Crystal  Case  Theory  Shortest C-Mo distance [Å]  Bader charge of the C solute [e]  Voronoi volume of the C solute [Å³]
interstitial-C-containing asymmetric Σ27 GB in bcc Mo, planes (1 -4 1)/(-11 -4 5), misorientation angle 35.4°  site ranked 28 of 67 from the most stable by a learned potential, 0.79 solute atoms per nm²  DFT-r2SCAN  2.00  -1.57  9.3